- BaAl3Si (I4mm): MS0 formation energy from the elements -0.28 eV atom⁻¹
- In2B2AsSb3 (Pmm2): rev-vdW-DF2 (remark: doubtful: it includes the strain energy of another functional's geometry) formation energy from the elements 0.38 eV atom⁻¹
- Cd4S2SeTe (I-42m): MACE-MPA-0 (machine-learned potential) formation energy from the elements -0.58 eV atom⁻¹
- Mg2Ga2PN (Imma): r²SCAN formation energy from the elements -0.37 eV atom⁻¹
- Ta$_2$Ti$_2$C$_3$ (R3m): r²SCAN+rVV10 formation energy from the elements -0.80 eV atom⁻¹
- GdRhH$_6$ (R-3m): SevenNet-0 (machine-learned potential) formation energy from the elements -0.43 eV atom⁻¹
- MgCdCa$_2$O$_4$ (R3m): r²SCAN+rVV10 (remark: doubtful: it includes the strain energy of another functional's geometry) formation energy from the elements -2.45 eV atom⁻¹
- LaY$_3$Ag$_4$Te$_8$ (P1): optB88-vdW (remark: doubtful: it includes the strain energy of another functional's geometry) formation energy from the elements -0.96 eV atom⁻¹
- Al$_3$BN$_2$P$_2$ (Cm): SG4 formation energy from the elements -0.65 eV atom⁻¹
- LaHfCu2 (P4/mmm): r²SCAN formation energy from the elements -0.09 eV atom⁻¹
- Al$_4$P$_3$Sb (Pmm2): PET-OMat-S (machine-learned potential) formation energy from the elements -0.47 eV atom⁻¹
- K$_2$TlCl$_3$ (Immm): DFT-LDA formation energy from the elements -1.82 eV atom⁻¹
- CsRbS$_2$ (Imm2): r²SCAN+D3(BJ) formation energy from the elements -1.17 eV atom⁻¹
- Ru$_2$Pt (I4/mmm): r²SCAN formation energy from the elements -0.02 eV atom⁻¹
- C$_2$Cl$_4$S$_2$ (P2$_1$/c): r²SCAN+D3(BJ) formation energy from the elements -0.06 eV atom⁻¹
- Ba$_2$ZnSn (Fm-3m): SevenNet-0 (machine-learned potential) formation energy from the elements -0.47 eV atom⁻¹
- Cu4AlGaS6 (Cm): MACE-MPA-0 (machine-learned potential) formation energy from the elements -0.55 eV atom⁻¹
- Li$_2$Ca$_2$AsP (P-4m2): PET-OMat-S (machine-learned potential) formation energy from the elements -0.97 eV atom⁻¹
- Hg2Zn2Se3Te (C2): GGA-PBEsol formation energy from the elements -0.38 eV atom⁻¹
- MgSc$_2$Au (Fm-3m): r²SCAN formation energy from the elements -0.45 eV atom⁻¹
- VIrMn (P63/mmc): RPA@r²SCAN formation energy from the elements -0.27 eV atom⁻¹
- Sc3Co6CdIn2 (C2/m): HSE formation energy from the elements 0.09 eV atom⁻¹
- MgYZn$_2$Pb (I-4m2): r²SCAN formation energy from the elements -0.30 eV atom⁻¹
- YSc$_3$In$_2$N$_6$ (P2/m): GGA-PBEsol formation energy from the elements -1.23 eV atom⁻¹